DFT results

compound  symmetry  case  functional  μ(Ge) [Bohr magnetons]  defect relaxation volume [Å^3]  shortest germanium-tantalum distance [Å]  shortest germanium-aluminum distance [Å]
Ta2AlC  P6_3/mmc, #194  Ge at the Al position (Ge_Al)  DFT-r2SCAN  0  -1.2  2.81  3.14